Relaxed structures from a DFT study of the step (O)2HfCl2* + H2O → (O)2HfCl(OH)* + HCl (earlier: HfCl4 binds at O-H and loses Cl as HCl, then the grafted group loses Cl as HCl to another O-H) on amorphous SiO2 with 4.1 OH per nm²

They can include metastable forms, forms that only their symmetry keeps from distorting, and reference structures, such as a clean host or a free molecule. Many lattices were held, and may come from another functional. Learned potentials proposed many of the starting structures, and made any amorphous part.

A slab (2 Cl, 10 H, 1 Hf, 60 O and 29 Si atoms), relaxed in HSE06-D3(BJ) with the first 34 atoms held:
102
Lattice="12.0481 0 0 -0.1842 12.0409 0 0 0 23" pbc="T T F"
H 6.495 8.504 4.75
H 5.891 4.253 4.939
H 1.397 2.37 4.971
H 11.44 11.547 4.986
O 0.269 11.59 5.368
O 0.771 2.226 5.683
O 8.161 3.645 5.842
H 10.634 4.226 5.962
Si 6.606 3.958 6.186
Si 6.571 8.685 6.199
Si 0.771 0.764 6.404
O 7.192 10.182 6.494
H 2.94 4.14 6.634
Si 9.444 3.98 6.777
O 7.549 7.546 6.842
O 5.076 8.57 6.836
O 5.941 2.668 6.898
O 2.237 0.405 6.96
O 6.488 5.182 7.231
O 9.145 0.083 7.454
O 11.695 0.874 7.534
O 9.067 5.368 7.56
O 3.884 10.753 7.625
O 9.703 2.679 7.701
Si 7.654 6.183 7.718
Si 7.948 10.878 7.75
Si 3.326 0.06 8.096
Si 10.2 1.178 8.051
Si 4.285 9.267 8.062
O 8.806 9.659 8.397
O 2.968 8.441 8.585
O 6.863 11.426 8.851
O 5.329 9.28 9.312
O 2.308 11.819 9.435
Si 3.003 4.292 8.088
O 2.976 5.885 8.244
O 4.472 1.168 8.411
Si 5.368 2.52 8.426
O 4.38 3.749 8.728
O 1.81 3.573 8.924
O 7.304 6.416 9.273
Si 2.84 7.029 9.344
O 10.373 1.088 9.644
O 6.511 2.654 9.594
Si 9.212 9.463 9.949
O 1.415 6.79 10.089
O 10.735 9.893 10.174
O 11.733 3.257 10.34
O 4.123 7.052 10.344
Si 1.298 3.288 10.434
O 8.99 7.954 10.431
O 9.071 3.179 10.53
Si 7.14 11.498 10.456
O 8.002 0.878 10.698
Si 10.461 2.33 10.678
Si 7.639 7.101 10.683
Si 4.96 8.417 10.662
Si 7.635 2.436 10.753
O 8.221 10.377 10.834
Si 2.01 0.266 10.886
O 1.938 1.893 10.983
O 0.35 11.721 11.062
O 6.41 8.025 11.209
O 1.689 4.543 11.415
Si 1.186 6.086 11.538
Si 11.506 10.458 11.468
O 5.935 11.401 11.536
O 4.011 9.29 11.622
O 7.904 6.09 11.901
O 0.347 9.222 12.004
O 2.755 11.619 12.016
O 10.726 1.741 12.154
O 11.718 6.089 12.155
O 7.25 2.697 12.309
O 1.985 7.094 12.538
O 10.444 11.049 12.535
Si 3.385 10.299 12.716
Si 10.388 0.497 13.141
Si 1.217 8.42 13.113
Si 5.965 11.361 13.188
O 8.796 0.647 13.393
Si 8.171 6.627 13.423
O 9.669 7.308 13.389
Si 7.61 1.753 13.603
Si 11.121 6.684 13.556
O 2.313 9.478 13.626
H 8.007 10.642 13.631
O 7.104 10.32 13.704
O 4.558 10.784 13.693
O 6.32 0.8 13.817
H 7.083 8.592 13.847
O 7.092 7.635 14.014
O 0.127 7.778 14.148
O 8.237 5.343 14.361
O 11.299 0.522 14.455
O 10.916 5.429 14.646
O 8.069 2.638 14.859
H 11.315 1.292 15.038
H 11.705 4.983 14.984
Hf 9.096 4.124 15.538
Cl 11.184 3.047 16.23
Cl 8.236 4.719 17.592

A slab (1 Cl, 11 H, 1 Hf, 61 O and 29 Si atoms), relaxed in r2SCAN+rVV10 with the first 34 atoms held:
103
Lattice="12.0481 0 0 -0.1842 12.0409 0 0 0 23" pbc="T T F"
H 6.495 8.504 4.75
H 5.891 4.253 4.939
H 1.397 2.37 4.971
H 11.44 11.547 4.986
O 0.269 11.59 5.368
O 0.771 2.226 5.683
O 8.161 3.645 5.842
H 10.634 4.226 5.962
Si 6.606 3.958 6.186
Si 6.571 8.685 6.199
Si 0.771 0.764 6.404
O 7.192 10.182 6.494
H 2.94 4.14 6.634
Si 9.444 3.98 6.777
O 7.549 7.546 6.842
O 5.076 8.57 6.836
O 5.941 2.668 6.898
O 2.237 0.405 6.96
O 6.488 5.182 7.231
O 9.145 0.083 7.454
O 11.695 0.874 7.534
O 9.067 5.368 7.56
O 3.884 10.753 7.625
O 9.703 2.679 7.701
Si 7.654 6.183 7.718
Si 7.948 10.878 7.75
Si 3.326 0.06 8.096
Si 10.2 1.178 8.051
Si 4.285 9.267 8.062
O 8.806 9.659 8.397
O 2.968 8.441 8.585
O 6.863 11.426 8.851
O 5.329 9.28 9.312
O 2.308 11.819 9.435
Si 3.008 4.293 8.087
O 2.981 5.888 8.245
O 4.475 1.168 8.417
Si 5.374 2.522 8.432
O 4.385 3.754 8.738
O 1.808 3.574 8.917
O 7.301 6.418 9.278
Si 2.844 7.029 9.349
O 10.379 1.083 9.648
O 6.522 2.655 9.6
Si 9.219 9.464 9.951
O 1.415 6.797 10.096
O 10.743 9.907 10.173
O 11.739 3.263 10.347
Si 1.307 3.293 10.435
O 4.13 7.049 10.352
O 9.009 7.949 10.433
O 9.081 3.182 10.539
Si 7.141 11.499 10.46
O 8.013 0.876 10.709
Si 10.471 2.326 10.686
Si 7.649 7.102 10.69
Si 4.967 8.419 10.67
Si 7.643 2.438 10.768
O 8.223 10.373 10.844
Si 2.018 0.269 10.893
O 1.951 1.898 10.986
O 0.355 11.729 11.088
O 6.424 8.038 11.219
O 1.709 4.548 11.417
Si 1.197 6.09 11.549
Si 11.51 10.458 11.48
O 5.927 11.405 11.538
O 4.008 9.287 11.632
O 7.913 6.087 11.906
O 0.351 9.212 12.007
O 2.768 11.628 12.028
O 10.736 1.736 12.164
O 11.728 6.09 12.171
O 7.258 2.699 12.327
O 2.003 7.098 12.551
O 10.445 11.04 12.554
Si 3.389 10.301 12.731
Si 1.225 8.421 13.127
Si 10.393 0.494 13.16
Si 5.97 11.364 13.196
O 8.798 0.642 13.408
Si 8.172 6.621 13.435
O 9.672 7.313 13.409
Si 7.616 1.757 13.631
Si 11.126 6.686 13.575
O 2.313 9.486 13.649
H 8.024 10.622 13.571
O 7.116 10.318 13.695
O 4.568 10.776 13.712
O 6.32 0.801 13.831
H 7.075 8.591 13.827
O 7.085 7.634 14.016
O 0.136 7.779 14.169
O 8.232 5.343 14.38
O 11.309 0.523 14.473
O 10.926 5.429 14.669
O 8.064 2.629 14.895
H 11.719 4.973 14.996
H 11.333 1.303 15.05
Hf 9.129 4.127 15.566
Cl 11.228 3.037 16.27
O 8.466 4.638 17.273
H 7.712 5.102 17.637

A slab (1 Cl, 11 H, 1 Hf, 61 O and 29 Si atoms), relaxed in rev-vdW-DF2 with the first 34 atoms held:
103
Lattice="12.0481 0 0 -0.1842 12.0409 0 0 0 23" pbc="T T F"
H 6.495 8.504 4.75
H 5.891 4.253 4.939
H 1.397 2.37 4.971
H 11.44 11.547 4.986
O 0.269 11.59 5.368
O 0.771 2.226 5.683
O 8.161 3.645 5.842
H 10.634 4.226 5.962
Si 6.606 3.958 6.186
Si 6.571 8.685 6.199
Si 0.771 0.764 6.404
O 7.192 10.182 6.494
H 2.94 4.14 6.634
Si 9.444 3.98 6.777
O 7.549 7.546 6.842
O 5.076 8.57 6.836
O 5.941 2.668 6.898
O 2.237 0.405 6.96
O 6.488 5.182 7.231
O 9.145 0.083 7.454
O 11.695 0.874 7.534
O 9.067 5.368 7.56
O 3.884 10.753 7.625
O 9.703 2.679 7.701
Si 7.654 6.183 7.718
Si 7.948 10.878 7.75
Si 3.326 0.06 8.096
Si 10.2 1.178 8.051
Si 4.285 9.267 8.062
O 8.806 9.659 8.397
O 2.968 8.441 8.585
O 6.863 11.426 8.851
O 5.329 9.28 9.312
O 2.308 11.819 9.435
Si 2.991 4.291 8.089
O 2.912 5.895 8.236
O 4.479 1.173 8.438
Si 5.374 2.538 8.448
O 4.388 3.788 8.758
O 1.795 3.538 8.915
O 7.29 6.402 9.292
Si 2.819 7.03 9.367
O 6.52 2.68 9.63
O 10.378 1.08 9.663
Si 9.231 9.451 9.958
O 1.388 6.826 10.144
O 10.767 9.901 10.176
O 11.739 3.284 10.373
O 4.133 7.02 10.356
O 9.036 7.922 10.447
Si 1.317 3.29 10.458
Si 7.138 11.493 10.476
O 9.079 3.208 10.571
Si 10.47 2.331 10.712
Si 7.657 7.083 10.713
Si 4.965 8.407 10.68
O 8.008 0.88 10.753
Si 7.636 2.454 10.814
Si 2.039 0.265 10.916
O 8.23 10.361 10.866
O 1.979 1.902 11.028
O 0.363 11.731 11.123
O 6.433 8.041 11.244
O 1.738 4.55 11.443
Si 11.517 10.446 11.51
Si 1.193 6.09 11.601
O 5.918 11.384 11.564
O 3.986 9.26 11.654
O 7.905 6.061 11.946
O 0.354 9.186 12.043
O 2.799 11.631 12.062
O 10.75 1.743 12.203
O 11.714 6.069 12.235
O 7.255 2.724 12.387
O 2.013 7.08 12.626
O 10.439 11.024 12.595
Si 3.397 10.286 12.775
Si 10.411 0.494 13.208
Si 1.221 8.413 13.197
Si 5.987 11.346 13.235
O 8.806 0.644 13.472
Si 8.139 6.608 13.491
O 9.647 7.318 13.476
Si 11.109 6.677 13.648
H 8.068 10.616 13.614
Si 7.61 1.763 13.695
O 2.308 9.495 13.721
O 7.152 10.302 13.738
O 4.589 10.731 13.769
O 6.305 0.795 13.878
H 7.056 8.592 13.893
O 7.029 7.619 14.066
O 0.123 7.78 14.252
O 8.205 5.324 14.449
O 11.35 0.517 14.521
O 10.905 5.418 14.76
O 8.04 2.618 14.992
H 11.357 1.301 15.112
H 11.705 4.952 15.09
Hf 9.101 4.126 15.666
Cl 11.21 3.023 16.362
O 8.431 4.641 17.381
H 7.669 5.106 17.753

A slab (1 Cl, 11 H, 1 Hf, 61 O and 29 Si atoms), relaxed in PBEsol with the first 34 atoms held:
103
Lattice="12.0481 0 0 -0.1842 12.0409 0 0 0 23" pbc="T T F"
H 6.495 8.504 4.75
H 5.891 4.253 4.939
H 1.397 2.37 4.971
H 11.44 11.547 4.986
O 0.269 11.59 5.368
O 0.771 2.226 5.683
O 8.161 3.645 5.842
H 10.634 4.226 5.962
Si 6.606 3.958 6.186
Si 6.571 8.685 6.199
Si 0.771 0.764 6.404
O 7.192 10.182 6.494
H 2.94 4.14 6.634
Si 9.444 3.98 6.777
O 7.549 7.546 6.842
O 5.076 8.57 6.836
O 5.941 2.668 6.898
O 2.237 0.405 6.96
O 6.488 5.182 7.231
O 9.145 0.083 7.454
O 11.695 0.874 7.534
O 9.067 5.368 7.56
O 3.884 10.753 7.625
O 9.703 2.679 7.701
Si 7.654 6.183 7.718
Si 7.948 10.878 7.75
Si 3.326 0.06 8.096
Si 10.2 1.178 8.051
Si 4.285 9.267 8.062
O 8.806 9.659 8.397
O 2.968 8.441 8.585
O 6.863 11.426 8.851
O 5.329 9.28 9.312
O 2.308 11.819 9.435
Si 2.997 4.29 8.098
O 2.935 5.894 8.238
O 4.476 1.172 8.419
Si 5.372 2.533 8.44
O 4.39 3.778 8.759
O 1.799 3.553 8.928
O 7.304 6.396 9.293
Si 2.829 7.03 9.365
O 6.518 2.657 9.617
O 10.386 1.078 9.657
Si 9.222 9.456 9.96
O 1.398 6.812 10.132
O 10.753 9.901 10.196
O 11.739 3.278 10.381
O 4.129 7.026 10.362
O 9.03 7.928 10.436
O 9.078 3.198 10.546
Si 1.314 3.29 10.462
Si 7.138 11.489 10.473
O 8.022 0.87 10.738
Si 10.466 2.327 10.703
Si 7.657 7.09 10.711
Si 4.963 8.41 10.674
Si 7.643 2.438 10.787
Si 2.027 0.262 10.909
O 8.219 10.355 10.868
O 1.964 1.896 11.023
O 0.358 11.72 11.114
O 6.425 8.033 11.234
O 1.739 4.545 11.446
Si 11.508 10.448 11.523
Si 1.21 6.089 11.592
O 5.917 11.397 11.558
O 4 9.269 11.653
O 7.92 6.092 11.957
O 0.338 9.189 12.062
O 2.784 11.627 12.051
O 10.724 1.744 12.194
O 11.74 6.065 12.234
O 7.255 2.72 12.351
O 2.031 7.089 12.601
O 10.447 11.038 12.61
Si 3.394 10.291 12.762
Si 10.397 0.505 13.207
Si 1.231 8.407 13.183
Si 5.969 11.373 13.225
O 8.787 0.632 13.465
Si 8.171 6.669 13.486
O 9.692 7.332 13.46
Si 11.14 6.671 13.643
Si 7.607 1.771 13.66
O 2.317 9.489 13.705
H 8.031 10.757 13.704
O 7.14 10.354 13.752
O 4.573 10.763 13.757
O 6.292 0.824 13.862
H 7.13 8.698 13.865
O 7.098 7.719 14.04
O 0.162 7.758 14.254
O 11.31 0.56 14.531
O 8.196 5.402 14.47
O 10.896 5.417 14.741
O 8.049 2.656 14.929
H 11.304 1.362 15.104
H 11.665 4.896 15.075
Hf 9.096 4.155 15.617
Cl 11.212 3.055 16.293
O 8.442 4.602 17.345
H 7.7 5.079 17.744

A slab (1 Cl, 11 H, 1 Hf, 61 O and 29 Si atoms), relaxed in HSE06-D3(BJ) with the first 34 atoms held:
103
Lattice="12.0481 0 0 -0.1842 12.0409 0 0 0 23" pbc="T T F"
H 6.495 8.504 4.75
H 5.891 4.253 4.939
H 1.397 2.37 4.971
H 11.44 11.547 4.986
O 0.269 11.59 5.368
O 0.771 2.226 5.683
O 8.161 3.645 5.842
H 10.634 4.226 5.962
Si 6.606 3.958 6.186
Si 6.571 8.685 6.199
Si 0.771 0.764 6.404
O 7.192 10.182 6.494
H 2.94 4.14 6.634
Si 9.444 3.98 6.777
O 7.549 7.546 6.842
O 5.076 8.57 6.836
O 5.941 2.668 6.898
O 2.237 0.405 6.96
O 6.488 5.182 7.231
O 9.145 0.083 7.454
O 11.695 0.874 7.534
O 9.067 5.368 7.56
O 3.884 10.753 7.625
O 9.703 2.679 7.701
Si 7.654 6.183 7.718
Si 7.948 10.878 7.75
Si 3.326 0.06 8.096
Si 10.2 1.178 8.051
Si 4.285 9.267 8.062
O 8.806 9.659 8.397
O 2.968 8.441 8.585
O 6.863 11.426 8.851
O 5.329 9.28 9.312
O 2.308 11.819 9.435
Si 3.002 4.292 8.088
O 2.977 5.885 8.242
O 4.472 1.168 8.411
Si 5.368 2.52 8.427
O 4.379 3.748 8.728
O 1.808 3.575 8.924
O 7.304 6.418 9.273
Si 2.841 7.028 9.342
O 10.373 1.089 9.644
O 6.51 2.655 9.595
Si 9.211 9.462 9.949
O 1.415 6.789 10.086
O 10.735 9.893 10.173
O 11.732 3.256 10.344
O 4.123 7.051 10.343
Si 1.297 3.288 10.434
O 8.989 7.954 10.434
O 9.07 3.178 10.533
Si 7.14 11.498 10.455
O 8.001 0.878 10.696
Si 10.459 2.329 10.68
Si 7.639 7.1 10.686
Si 4.96 8.417 10.661
Si 7.633 2.436 10.756
O 8.222 10.377 10.834
Si 2.009 0.267 10.885
O 1.939 1.894 10.983
O 0.348 11.724 11.06
O 6.409 8.025 11.211
O 1.689 4.543 11.415
Si 1.186 6.087 11.535
Si 11.506 10.459 11.466
O 5.934 11.397 11.533
O 4.008 9.289 11.618
O 7.903 6.089 11.902
O 0.35 9.223 11.999
O 2.753 11.619 12.016
O 10.723 1.74 12.156
O 11.718 6.093 12.15
O 7.245 2.692 12.311
O 1.985 7.094 12.536
O 10.445 11.047 12.536
Si 3.383 10.298 12.713
Si 10.382 0.494 13.141
Si 1.216 8.421 13.109
Si 5.965 11.357 13.186
O 8.789 0.638 13.386
Si 8.173 6.613 13.428
O 9.668 7.301 13.393
Si 7.607 1.749 13.609
Si 11.123 6.682 13.555
O 2.313 9.476 13.626
H 8.005 10.634 13.619
O 7.102 10.313 13.702
O 4.558 10.778 13.691
O 6.315 0.793 13.816
H 7.082 8.578 13.843
O 7.097 7.624 14.026
O 0.126 7.78 14.145
O 8.236 5.33 14.363
O 11.288 0.522 14.459
O 10.932 5.427 14.644
O 8.058 2.621 14.868
H 11.31 1.297 15.037
H 11.72 4.974 14.972
Hf 9.114 4.111 15.545
Cl 11.225 3.04 16.238
O 8.448 4.597 17.249
H 7.703 5.056 17.63
